Crystal; Space group; Theory; Result
Pb4Ni2W2O13; Imm2; r2SCAN; net moment 0.27 μB per atom
CdHgSSe; R3m, no. 160; PET-MAD-S 1.6 (machine-learned potential); lowest optical phonon at the zone centre (negative if imaginary) 25.42 cm⁻¹